Calculated properties

With r2SCAN meta-GGA, we obtain for La2CuZn16 (space group R3m) a nearest neighbours (Zn–Zn) of 2.56 Å, a nearest neighbours (Cu–Zn) of 2.57 Å, a nearest neighbours (La–Cu) of 3.15 Å and a nearest neighbours (La–Zn) of 3.18 Å. With r2SCAN meta-GGA, we obtain for Sr3NbN3 (space group P63/m) a nearest neighbours (Nb–N) of 1.94 Å and a nearest neighbours (Sr–N) of 2.58 Å. With r2SCAN meta-GGA, we obtain for Ba3Zn8 (space group Immm) a nearest neighbours (Zn–Zn) of 2.60 Å and a nearest neighbours (Ba–Zn) of 3.46 Å. Calculations on Tl2NpGeSe4 (space group P2/m) with r2SCAN+rVV10 yield a nearest neighbours (Np–Se) of 2.78 Å, a nearest neighbours (Ge–Se) of 2.82 Å and a nearest neighbours (Tl–Se) of 3.26 Å. With r2SCAN+rVV10, we obtain for C12H34Cl2N4O2P2Pt (space group P-1) a nearest neighbours (H–O) of 0.98 Å, a nearest neighbours (N–H) of 1.02 Å, a nearest neighbours (H–C) of 1.09 Å, a nearest neighbours (N–C) of 1.33 Å, a nearest neighbours (C–P) of 1.81 Å and a nearest neighbours (Pt–C) of 2.02 Å. Calculations on La2YGe2 (space group C2/m) with r2SCAN meta-GGA yield a nearest neighbours (Ge–Ge) of 2.64 Å, a nearest neighbours (Y–Ge) of 2.90 Å and a nearest neighbours (La–Ge) of 3.20 Å. With r2SCAN meta-GGA, we obtain for ScZrS3 (space group P-6c2) a nearest neighbours (Sc–S) of 2.59 Å and a nearest neighbours (Zr–S) of 2.60 Å. With r2SCAN meta-GGA, we obtain for HfTi2Rh3 (space group P4/mmm) a nearest neighbours (Ti–Rh) of 2.61 Å and a nearest neighbours (Hf–Rh) of 2.91 Å.